Calculated properties

* GaAl2PAs2 (Immm), under 2 GPa pressure: PBE volume 18.0 Å³ per atom
* CrPb3O4F (I4/mcm): r²SCAN net moment 0.00 μB per atom
* 3R-MoSe2: optB88-vdW volume 21.5 Å³ per atom
* AlGaAs2 (Cm): GFN1-xTB (tight binding) volume 22.8 Å³ per atom
* ordered AlSb0.75P0.25 (P-43m), uniaxially strained by +1% along [111]: PBEsol volume 27.0 Å³ per atom
* Ac2ZnGe (Fm-3m), on the lattice of Ac2ZnSn: PET-OMat-S (machine-learned potential) longitudinal speed of sound in a polycrystal 2.602 km/s, transverse speed of sound in a polycrystal 1.370 km/s, elastic Debye temperature 143.1 K
* LuNi2Si2 (I4/mmm): PBE volume 14.6 Å³ per atom
* MnCo2Ga (Fm-3m), on the lattice of MnCo2Sb: revPBE density of states within about 0.2 eV of the Fermi level 0.807 states/eV per atom, mean Fermi velocity 1.898 10⁵ m/s, spin polarisation near the Fermi level 33.20 %, largest spin moment on one atom 2.939 μB [lab value: unstrained MnCo2Ga (L21, Fm-3m): ordered moment 3 μB (for Mn)]